1. laffittite (HgAgAsS₃), -1.6% biaxial strain parallel to (010): DFT (r2SCAN) E_strained − E_unstrained 2.388 meV per atom, half-trace of the in-plane stress tensor (compression negative) -1.018 GPa
2. ordered MgS₀.₅Se₀.₂₅Te₀.₂₅ (P3m1), -4.5% equibiaxial strain in (0001), other strain components zero: DFT (PBE) E_strained − E_unstrained 39.21 meV per atom, half-trace of the in-plane stress tensor (compression negative) -5.729 GPa
3. layered TiLiO₂, +1.6% strain along the [1-100] axis, no transverse cell relaxation: PET-MAD-S 1.6 (machine-learned potential) E_strained − E_unstrained 1.750 meV per atom, axial stress under uniaxial loading (tensile positive) 3.836 GPa
4. NiAgCu2 (R3m), +2% uniaxial strain along [0001], other dimensions held: MACE-MPA-0 (machine-learned potential) E_strained − E_unstrained 3.191 meV per atom, axial stress under uniaxial loading (tensile positive) 3.710 GPa